Calculated properties

Q: What does r²SCAN+rVV10 give for a stack of α-In2Se3 (fourfold side up), α-In2Se3 (fourfold side down) and α-In2Se3 (fourfold side down) (bottom to top) in AcBbA BaAcB AbBcA stacking (stacking listed bottom to top, anions in uppercase) (remark: not checked against measurements)?
A: The cell parameter a (kept at the isolated-layer value) is 4.028 Å and the magnitude of the electrostatic potential step across a lone α-In2Se3 layer on this lattice is 1.364 V.

Task: estimate the r²SCAN+rVV10 result for trilayer WS₂–MoS₂–WS₂ stacked AbA–BcB–CbC from the bottom up (site letters run upward, cations lowercase and anions uppercase, layers constrained to equal in-plane lattice constants) (remark: not checked against measurements).
Answer: cell parameter a 3.173 Å, in-plane biaxial strain of the WS₂ layer -0.02 %, in-plane biaxial strain of the MoS₂ layer 0.05 %, interlayer binding energy per interface 22.21 meV Å⁻², electrostatic potential step Δφ across the slab (vacuum above minus below) -55.6 mV and OOP 2D polarization (positive when pointing up) -0.492 pC/m

Task: estimate the r²SCAN+rVV10 result for a stack of two identically oriented MoS₂ monolayers gliding from the AbA BcB to the AbA CaC arrangement (under a normal load of 4 GPa, stacking sequence read from the bottom, uppercase = anion) (remark: not checked against measurements).
Answer: cell parameter a (kept at the isolated-layer value) 3.171 Å, change in the electrostatic potential discontinuity, top-side minus bottom-side vacuum 208.8 mV, 2D ferroelectric polarization (half the magnitude of the out-of-plane dipole change per area on switching) 0.924 pC/m, sliding barrier ΔE 35.89 meV per unit cell, interlayer sliding barrier per unit area 4.121 meV Å⁻² and theoretical shear strength for interlayer slip 1126 MPa

Task: estimate the LDA result for a 5-layer stack of WSe2 in AbA BaB CbC BcB CbC stacking (stacking listed bottom to top, anions in uppercase) (remark: not checked against measurements).
Answer: cell parameter a (kept at the isolated-layer value) 3.252 Å, electrostatic potential step Δφ across the slab (vacuum above minus below) 65.1 mV and OOP 2D polarization (positive when pointing up) 0.576 pC/m

Q: What does rev-vdW-DF2 give for parallel-stacked bilayer BN sliding from the Ab Bc to the Ab Ca configuration (under a normal load of 1 GPa, stacking sequence read from the bottom, uppercase = anion) (remark: not checked against measurements)?
A: The cell parameter a (kept at the isolated-layer value) is 2.509 Å, the change in the electrostatic potential discontinuity, top-side minus bottom-side vacuum is -329.8 mV, the 2D ferroelectric polarization (half the magnitude of the out-of-plane dipole change per area on switching) is 1.460 pC/m, the 2D stiffness coefficient C11 of a single layer is 290.0 N/m and the 2D stiffness coefficient C12 of a single layer is 63.8 N/m.

Task: estimate the rev-vdW-DF2 result for a 5-layer stack of WS2 in AbA CaC AcA BaB AbA stacking (stacking listed bottom to top, anions in uppercase) (remark: not checked against measurements).
Answer: cell parameter a (kept at the isolated-layer value) 3.170 Å, interlayer binding energy per interface 22.71 meV Å⁻², electrostatic potential step Δφ across the slab (vacuum above minus below) 122.4 mV and OOP 2D polarization (positive when pointing up) 1.084 pC/m

Task: estimate the r²SCAN+rVV10 result for a stack of MoSe2, WSe2 and WSe2 (bottom to top) in AbA BaB CbC stacking (site letters run upward, cations lowercase and anions uppercase, layers constrained to equal in-plane lattice constants) (remark: not checked against measurements).
Answer: cell parameter a 3.303 Å, in-plane biaxial strain of the MoSe₂ layer 0.02 %, in-plane biaxial strain of the WSe₂ layer -0.01 %, interlayer binding energy per interface 21.86 meV Å⁻², electrostatic potential step Δφ across the slab (vacuum above minus below) 82.8 mV and OOP 2D polarization (positive when pointing up) 0.733 pC/m

Task: estimate the optB86b-vdW result for a 4-layer stack of InSe in AbbA CaaC BccB CbbC stacking (sites lettered from the bottom, anions in capitals) (remark: not checked against measurements).
Answer: cell parameter a (kept at the isolated-layer value) 4.022 Å, interlayer binding energy per interface 18.72 meV Å⁻², electrostatic potential step Δφ across the slab (vacuum above minus below) 12.2 mV and OOP 2D polarization (positive when pointing up) 0.108 pC/m